{"compound": "bare a-HfO2", "system": "tricarbonyl(trimethylenemethane)ruthenium adsorbed on a full inhibitor layer of (dimethylamino)trimethylsilane (bound by SiMe3(NMe2) → SiC3H9* + C2H6N*; 0.8 per nm²), 1.19 nm² cell", "method": "transition-state theory on rev-vdW-DF2//r²SCAN+rVV10", "remark": "not checked against measurements; one patch of a glass that a learned potential made; with estimated vibrations", "Arrhenius activation energy of molecular desorption at 250 °C [eV]": 0.81, "common logarithm of k_des in s⁻¹ for the molecularly adsorbed species leaving intact at 150 °C": 8.2, "common logarithm of k_des in s⁻¹ for the molecularly adsorbed species leaving intact at 250 °C": 10.0, "common logarithm of k_des in s⁻¹ for the molecularly adsorbed species leaving intact at 350 °C": 11.3}
{"compound": "β-Si3N4(0001) with 6.0 OH and 6.0 NH per nm², carrying the product of Ru(chd)(CO)3 → Ru(chd)(CO)2* + CO", "system": "reaction Ru(chd)(CO)2* + H2 → Ru(chd)(CO)(H2)* + CO, 1.50 nm² cell, gas at 10 Pa", "method": "transition-state theory on r²SCAN+rVV10", "remark": "not checked against measurements; the reference surface relaxed to a lower form; the slab has a lower form; with estimated vibrations", "log10 of the prefactor of the reaction from the adsorbed state in s⁻¹ at 250 °C": 11.0, "log10 of the forward rate constant from the adsorbed state (s⁻¹) at 250 °C": -4.8}
{"compound": "O-MoOF3*-bearing amorphous Ta2O5 surface with 4.7 OH per nm², made by O-H* + MoOF4 → O-MoOF3* + HF", "system": "reaction MoOF3* + H2 → MoHF3(OH)*, 1.27 nm² cell, gas at 10 Pa", "method": "transition-state theory on rev-vdW-DF2//r²SCAN+rVV10", "remark": "not checked against measurements; one patch of a glass that a learned potential made; the precursor's own reaction is doubtful; the product can fall back, so it assumes a further step that takes 1 s; the slab has a lower form; with estimated vibrations", "log10(r_net / s⁻¹) per site at 150 °C, competing reactions neglected": -24.7, "log10(r_net / s⁻¹) per site at 250 °C, competing reactions neglected": -21.9, "log10(r_net / s⁻¹) per site at 350 °C, competing reactions neglected": -20.0, "log10(r_net / s⁻¹) per site at 450 °C, competing reactions neglected": -18.6}
{"compound": "bare Cu(111) surface", "system": "reaction [C8H18O3P]* + Ru(tmm)(CO)3 → [C8H18O3P]Ru(tmm)(CO)2* + CO (Ru(tmm)(CO)3 = tricarbonyl(trimethylenemethane)ruthenium) at a full inhibitor layer of octylphosphonic acid (bound by OctPO3H2 → PC8H18O3* + ½ H2; 5.4 per nm²), 1.48 nm² cell, gas at 10 Pa", "method": "transition-state theory on rev-vdW-DF2//r²SCAN+rVV10", "remark": "not checked against measurements; an inhibitor lifts off the surface, over an unknown barrier; from a constrained structure, not a true saddle; with estimated vibrations", "log10 of the forward rate constant from the adsorbed state (s⁻¹) at 250 °C": -50.1}
{"compound": "bare Rh(111) surface", "system": "tetrakis(dimethylamido)hafnium adsorbed on a full inhibitor layer of butanethiol (bound by BuSH → C4H9S* + ½ H2; 7.0 per nm²), 0.99 nm² cell, gas at 10 Pa", "method": "transition-state theory on rev-vdW-DF2//r²SCAN+rVV10", "remark": "not checked against measurements; its electronic state is in doubt; r2SCAN+rVV10's magnetism here may be an artefact; with estimated vibrations", "log10 of the equilibrium fractional coverage of the molecular (non-dissociated) precursor state at 250 °C, ignoring its reactions": -12.0}
{"compound": "amorphous MoO3 slab with a surface OH density of 4.1 per nm², modeling the native oxide on molybdenum", "system": "H2 adsorbed on a full inhibitor layer of bis(dimethylamino)dimethylsilane (bound by SiMe2(NMe2)2 + H* → SiC4H12N* + C2H7N; 2.0 per nm²), 1.46 nm² cell", "method": "transition-state theory on optB88-vdW//r²SCAN+rVV10", "remark": "r2SCAN+rVV10 missed its lab check on layers' densities and losses; one patch of a glass that a learned potential made", "Arrhenius activation energy of molecular desorption at 250 °C [eV]": 0.09, "common logarithm of k_des in s⁻¹ for the molecularly adsorbed species leaving intact at 150 °C": 12.0, "common logarithm of k_des in s⁻¹ for the molecularly adsorbed species leaving intact at 250 °C": 12.3, "common logarithm of k_des in s⁻¹ for the molecularly adsorbed species leaving intact at 350 °C": 12.4, "common logarithm of k_des in s⁻¹ for the molecularly adsorbed species leaving intact at 450 °C": 12.5}
{"compound": "bare Ru(0001) surface", "system": "reaction Ru(tmm)(CO)3 → Ru(tmm)(CO)2* + CO* (Ru(tmm)(CO)3 = tricarbonyl(trimethylenemethane)ruthenium) at a full inhibitor layer of benzenethiol (bound by PhSH → C6H5S* + ½ H2; 1.9 per nm²), less one molecule per cell,, 1.57 nm² cell", "method": "r²SCAN+rVV10", "remark": "an unconfirmed saddle; the inhibitors move aside, over an unknown barrier", "d_short(Ru-C) of the reacting pairs at the TS [Å]": 1.99, "d_long(Ru-C) of the reacting pairs at the TS [Å]": 2.55, "d(Ru–Ru) of the reacting atoms at the TS [Å]": 2.80}
{"compound": "bare TiC(100) slab", "system": "reaction Hf(NMe2)4 → Hf(NMe2)3* + NMe2* (Hf(NMe2)4 = tetrakis(dimethylamido)hafnium), 1.21 nm² cell", "method": "r²SCAN+rVV10", "remark": "crowded by its periodic images", "d_TS(Hf–N) of the bond cleaved in the reaction [Å]": 3.39, "lower limit on the imaginary-mode wavenumber at the TS [cm-1]": 396, "ZPE correction to the transition-state energy, relative to the separated reactants [eV]": 0.08}
{"compound": "Mo(110), with half a layer of O in threefold hollows (2×1)", "system": "bis(cyclopentadienyl)ruthenium adsorbed, 1.12 nm² cell", "method": "RPBE//r²SCAN+rVV10", "remark": "not checked against measurements", "molecular adsorption energy (negative if bound) [eV]": 0.37}
{"compound": "Cu2O(100) with 5.6 bridging OH per nm² (a model of copper's native oxide), carrying the product of O-H* + Ru(dmpd)2 → O-Ru(dmpd)* + Hdmpd", "system": "reaction Ru(dmpd)* + H2 → RuH* + Hdmpd, 1.43 nm² cell, gas at 10 Pa", "method": "transition-state theory on HSE06-D3(BJ)//r²SCAN+rVV10", "remark": "not checked against measurements; a spin crossing wasn't calculated; the precursor's own reaction is doubtful; the reference surface relaxed to a lower form", "lg(k_rev/s⁻¹), T = 250 °C": 10.9}
{"compound": "H-terminated Ge(100)-(2×1), one H per surface dimer atom", "system": "reaction Ge-H* + AsH3 → Ge-AsH2* + H2, 1.28 nm² cell, gas at 10 Pa", "method": "transition-state theory on ωB97M-V//r²SCAN+rVV10", "remark": "r2SCAN+rVV10 missed its lab check on sticking probabilities; a lower path may exist", "log10(r_net / s⁻¹) per site at 150 °C, competing reactions neglected": -23.3, "log10(r_net / s⁻¹) per site at 250 °C, competing reactions neglected": -18.5, "log10(r_net / s⁻¹) per site at 350 °C, competing reactions neglected": -15.2, "log10(r_net / s⁻¹) per site at 450 °C, competing reactions neglected": -12.8}
{"compound": "bare W(110)", "system": "reaction HfCp(NMe2)3 → C11H22HfN3* + H* (by C-H scission; HfCp(NMe2)3 = (cyclopentadienyl)tris(dimethylamido)hafnium) at a full inhibitor layer of butyltrihydroxysilane (bound by Si(nBu)(OH)3 → SiC4H11O3* + ½ H2; 5.4 per nm²), 1.48 nm² cell, gas at 10 Pa", "method": "transition-state theory on r²SCAN+rVV10", "remark": "not checked against measurements; a surface atom is drawn up, over an unknown barrier; from a constrained structure, not a true saddle; its electronic state is in doubt; the final products' energy is unknown; with estimated vibrations", "log10(r_net / s⁻¹) per site at 150 °C, competing reactions neglected": -117.3, "log10(r_net / s⁻¹) per site at 250 °C, competing reactions neglected": -96.2, "log10(r_net / s⁻¹) per site at 350 °C, competing reactions neglected": -81.9}
{"compound": "bare Co(0001) surface", "system": "reaction [C4H10O3P]* + Ru(tmm)(CO)3 → [C4H10O3P]Ru(tmm)(CO)2* + CO (Ru(tmm)(CO)3 = tricarbonyl(trimethylenemethane)ruthenium) at a full inhibitor layer of butylphosphonic acid (bound by BuPO3H2 → PC4H10O3* + ½ H2; 5.4 per nm²), less one molecule per cell,, 1.47 nm² cell", "method": "rev-vdW-DF2//r²SCAN+rVV10", "remark": "not checked against measurements; other bonds change too", "overall energy change of reaction from isolated reactants to isolated products [eV]": 2.89}
{"compound": "hydroxylated rutile SnO2(110) (4.7 terminal and 4.7 bridging OH per nm²)", "system": "reaction C3H9OSi* + H* → C3H10OSi at a full inhibitor layer of (dimethylamino)trimethylsilane (bound by SiMe3(NMe2) + H* → SiC3H9* + C2H7N; 2.3 per nm²), 1.29 nm² cell", "method": "optB88-vdW//r²SCAN+rVV10", "remark": "r2SCAN+rVV10 missed its lab check on layers' densities and losses; sensitive to the slab's thickness", "reaction energy excluding product desorption [eV]": 0.29, "E_rxn, separated final state [eV]": 2.47, "energy required to desorb the gaseous product [eV]": 2.17}
{"compound": "bare TiC(100) versus amorphous SiO2 with 4.1 OH per nm²", "system": "initial uptake of Mo(CO)6 with no inhibitor, precursor at 10 Pa", "method": "transition-state theory on r²SCAN+rVV10 (no better than guessing on published processes)", "remark": "this method missed its lab check on sticking probabilities; first steps on ideal surfaces, not a film's selectivity; one patch of a glass that a learned potential made; the slab has a lower form; this approach missed its lab check on selectivity; uptake on TiC(100) may be too low", "log₁₀(r(TiC(100))/r(SiO2)), T = 150 °C": 8.9}
{"compound": "hydroxylated m-ZrO2(-111) surface (bridging OH density 4.5 nm⁻²) with the adsorbed O-MoOCl3* formed by O-H* + MoOCl4 → O-MoOCl3* + HCl", "system": "reaction MoOCl3* + H2 → MoHOCl2* + HCl, 1.33 nm² cell", "method": "rev-vdW-DF2//r²SCAN+rVV10", "remark": "not checked against measurements", "activation barrier from the adsorbed state [eV]": 1.30, "energy of the transition state with respect to the separated reactants [eV]": 1.16, "E(adsorbed products) − E(separated reactants) [eV]": 1.08, "overall energy change of reaction from isolated reactants to isolated products [eV]": 1.19, "energy required to desorb the gaseous product [eV]": 0.11}